At the RPBE//r²SCAN+rVV10 level, the reaction N(surface) + H2O(g) + 1/2 H2(g) → O(surface) + NH3(g) on initially pristine NbN (100), with 10.3 N per nm² replaced by O (0.78 nm² surface cell) (remark: not checked against measurements; a rebuilt layer, which a real surface needn't reach) shows an integral reaction energy at this coverage, averaged from zero coverage of -0.51 eV and a ΔEr averaged over the coverage interval starting at 7.7 nm⁻² and ending at this coverage of -0.46 eV.
According to RPBE//r²SCAN+rVV10, the reaction O(surface) + H2S(g) → S(surface) + H2O(g) on initially bare tetragonal SrTiO3(001), SrO-ended, after replacing 14.9 O per nm² by S (1.21 nm² surface cell) (remark: not checked against measurements; a rebuilt layer, which a real surface needn't reach; the slab may be too thin) has an integral reaction energy at this coverage, averaged from zero coverage of 0.23 eV and a ΔEr averaged over the coverage interval starting at 9.9 nm⁻² and ending at this coverage of 0.42 eV.